DFT results

1. In$_{2}$Bi in I4/mmm: r2SCAN+rVV10 optical reflectivity R at 450 nm 74 %, optical reflectivity R at 550 nm 77 %, optical reflectivity R at 633 nm 78 %, optical reflectivity R at 650 nm 78 %
2. Hf$_{2}$MoC$_{3}$ in P-3m1: r2SCAN optical reflectivity R at 450 nm 40 %, optical reflectivity R at 550 nm 45 %, optical reflectivity R at 633 nm 46 %, optical reflectivity R at 650 nm 48 %
3. YRuGa$_{2}$ in Pnma: r2SCAN optical reflectivity R at 450 nm 48 %, optical reflectivity R at 550 nm 50 %, optical reflectivity R at 633 nm 51 %, optical reflectivity R at 650 nm 51 %
4. LaCuIn6 in P4/mmm: r2SCAN optical reflectivity R at 450 nm 68 %, optical reflectivity R at 550 nm 64 %, optical reflectivity R at 633 nm 64 %, optical reflectivity R at 650 nm 63 %
5. Ti$_{4}$Bi$_{2}$P in I4/mcm: r2SCAN optical reflectivity R at 450 nm 45 %, optical reflectivity R at 550 nm 50 %, optical reflectivity R at 633 nm 54 %, optical reflectivity R at 650 nm 55 %
6. LaAu$_{2}$AlSn in P4/nmm: r2SCAN optical reflectivity R at 450 nm 49 %, optical reflectivity R at 550 nm 51 %, optical reflectivity R at 633 nm 48 %, optical reflectivity R at 650 nm 48 %
7. Ti$_{2}$CuBi$_{3}$ in P-4m2: r2SCAN optical reflectivity R at 450 nm 57 %, optical reflectivity R at 550 nm 56 %, optical reflectivity R at 633 nm 53 %, optical reflectivity R at 650 nm 53 %
8. LaMg2Pd9 in P4/mmm: r2SCAN optical reflectivity R at 450 nm 54 %, optical reflectivity R at 550 nm 52 %, optical reflectivity R at 633 nm 49 %, optical reflectivity R at 650 nm 50 %
9. Ta$_{5}$Zn in Cmmm: r2SCAN optical reflectivity R at 450 nm 52 %, optical reflectivity R at 550 nm 59 %, optical reflectivity R at 633 nm 61 %, optical reflectivity R at 650 nm 61 %
10. CaLa$_{3}$Ir$_{2}$ in Ibam: r2SCAN optical reflectivity R at 450 nm 39 %, optical reflectivity R at 550 nm 35 %, optical reflectivity R at 633 nm 45 %, optical reflectivity R at 650 nm 48 %
11. CaMg$_{3}$Ni$_{2}$ in P6/mmm: r2SCAN optical reflectivity R at 450 nm 66 %, optical reflectivity R at 550 nm 61 %, optical reflectivity R at 633 nm 58 %, optical reflectivity R at 650 nm 58 %
12. Mg$_{4}$Pd$_{3}$In$_{8}$ in P-4m2: r2SCAN optical reflectivity R at 450 nm 81 %, optical reflectivity R at 550 nm 84 %, optical reflectivity R at 633 nm 86 %, optical reflectivity R at 650 nm 86 %
13. BaInSn in P-6m2: r2SCAN optical reflectivity R at 450 nm 39 %, optical reflectivity R at 550 nm 46 %, optical reflectivity R at 633 nm 47 %, optical reflectivity R at 650 nm 47 %
14. Sr$_{2}$PdZn$_{3}$Ga$_{4}$ in P-4m2: r2SCAN optical reflectivity R at 450 nm 50 %, optical reflectivity R at 550 nm 63 %, optical reflectivity R at 633 nm 70 %, optical reflectivity R at 650 nm 71 %
15. Th$_{4}$P$_{3}$N$_{2}$ in C2/m: r2SCAN optical reflectivity R at 450 nm 34 %, optical reflectivity R at 550 nm 34 %, optical reflectivity R at 633 nm 33 %, optical reflectivity R at 650 nm 33 %
16. VGa3 in I4/mmm: r2SCAN optical reflectivity R at 450 nm 56 %, optical reflectivity R at 550 nm 55 %, optical reflectivity R at 633 nm 52 %, optical reflectivity R at 650 nm 52 %